Computed values

At the MACE-MPA-0 (machine-learned potential) level, LiHg₂BSe₄ (space group No. 82) shows an average volume per atom of 23.9 Å^3/atom.

According to AM05, Pt₃Pd (space group No. 139) (ε_biax = +1.5% in the (001) plane) has an average volume per atom of 14.9 Å^3/atom.

At the LAK level, HfRuRhAl (space group No. 216) shows an average volume per atom of 15.6 Å^3/atom.

According to mBEEF, TaTiWMo (space group No. 216) has an average volume per atom of 15.8 Å^3/atom.